DFT results

Formula; Case; Theory; Remark; Work function of the uncoated surface [eV]
adsorbate-free Ir(111) surface; ordered monolayer of the carboxylic acid C12H24O2 (R-COOH → RCOO* + ½ H2, R = undecyl), grafting density 3.93 molecules/nm², 1 per simulation cell; rev-vdW-DF2; not checked against measurements; 5.78